Crystal & Symmetry & Theory & Electron effective mass [m₀] \\
\hline
beta-TlReO₄ & - & r2SCAN & 3.10 \\
Mg₅FeCl₁₂ & #12 & r2SCAN+U+rVV10 & 11.00 \\